Computed values

PET-MAD-S 1.6 (machine-learned potential) gives Sc4AgAuHgAl (C2/m) an energy of formation of -0.5 eV per atom. HSE06 hybrid DFT predicts that BeZnTeS (Cm) (remark: doubtful: it includes the strain energy of another functional's geometry) has an energy of formation of -0.7 eV per atom. rev-vdW-DF2 gives Ca2Pd2Bi (P4/mbm) (remark: doubtful: it includes the strain energy of another functional's geometry) an energy of formation of -0.7 eV per atom. HSE06 hybrid DFT gives ordered In0.8Al0.2N (I-4m2) (remark: doubtful) an energy of formation of -0.2 eV per atom. rVV10 gives a 2D sheet of Zr3Se4Te2 (C2/m) (1 ML) an energy of formation of -1.0 eV per atom. r2SCAN meta-GGA predicts that MgPtIn (F-43m) has an energy of formation of -0.7 eV per atom. PET-MAD-S 1.6 (machine-learned potential) predicts that Au2In2BiSb (P-4m2) has an energy of formation of -0.1 eV per atom. rev-vdW-DF2 predicts that Sn2BiSb3Te8 (R3m) (remark: doubtful: it includes the strain energy of another functional's geometry) has an energy of formation of -0.2 eV per atom. r2SCAN+rVV10 gives MgAs2P2 (P2_1/c) (remark: doubtful: it includes the strain energy of another functional's geometry) an energy of formation of -0.3 eV per atom. HSE06 hybrid DFT predicts that ordered Ta0.5Nb0.5Pd3 (P-6m2) has an energy of formation of -0.6 eV per atom. MACE-MPA-0 (machine-learned potential) gives Fe3CoPt2Ni6 (Pm) an energy of formation of -0.1 eV per atom. MS1 gives a 2D sheet of ScSb5Se3Te6 (Cm) (1 ML) (remark: doubtful: it includes the strain energy of another functional's geometry) an energy of formation of -0.4 eV per atom. r2SCAN meta-GGA gives Ta2Co3Cu3 (Cm) (remark: doubtful: it includes the strain energy of another functional's geometry) an energy of formation of 0.0 eV per atom. HSE06 hybrid DFT predicts that Pd2SiGe5P4 (P1) has an energy of formation of -0.2 eV per atom. PET-OMat-S (machine-learned potential) predicts that MoCu3RuNi3 (Pmm2) has an energy of formation of 0.2 eV per atom. HSE06 hybrid DFT predicts that ordered Ta0.5Nb2.5In (I4/mmm) has an energy of formation of -0.1 eV per atom. DFT-LDA predicts that Ag8Zn2Ga (C2/m) (remark: doubtful: it includes the strain energy of another functional's geometry) has an energy of formation of 0.0 eV per atom. r2SCAN+rVV10 gives YScSb2 (Pmmn) an energy of formation of -1.3 eV per atom. DFT-LDA predicts that InGa4AlN6 (P3) (remark: doubtful: it includes the strain energy of another functional's geometry) has an energy of formation of -1.0 eV per atom. r2SCAN meta-GGA gives AuNiSb (F-43m) an energy of formation of -0.1 eV per atom. LAK predicts that ordered Sr0.5Ca0.5PtSi0.5Ge2.5 (Amm2) (remark: doubtful: it includes the strain energy of another functional's geometry) has an energy of formation of -0.5 eV per atom. MACE-MPA-0 (machine-learned potential) predicts that Eu2Ca4Sn3Pb5 (C2) has an energy of formation of -0.4 eV per atom. PET-OMAD-S (machine-learned potential) predicts that Hf2Ir (I4/mmm) has an energy of formation of -0.6 eV per atom. rev-vdW-DF2 gives ordered In0.75Ga0.25Te0.25Se0.5S0.25 (Pm) an energy of formation of -0.5 eV per atom. DFT-LDA gives KRbSn2S2O (C2/m) (remark: doubtful: it includes the strain energy of another functional's geometry) an energy of formation of -1.1 eV per atom. r2SCAN meta-GGA gives MgLaNi2Si2 (P-3m1) an energy of formation of -0.6 eV per atom. GGA-PBEsol gives Ge2Si7C (R3m) an energy of formation of 0.2 eV per atom. GGA-PBEsol predicts that HgAlBSnO6 (R3) has an energy of formation of -1.8 eV per atom. mBEEF predicts that BSi2P (I-42d) has an energy of formation of -0.2 eV per atom. PET-OMat-S (machine-learned potential) gives Pt2ZnSi2 (C2/m) an energy of formation of -0.5 eV per atom. r2SCAN meta-GGA gives CoPt6Ni5 (Cmmm) an energy of formation of -0.1 eV per atom. HSE06 hybrid DFT gives ordered Hf0.5Zr0.5N (Pmmn) (remark: doubtful: it includes the strain energy of another functional's geometry) an energy of formation of -1.8 eV per atom.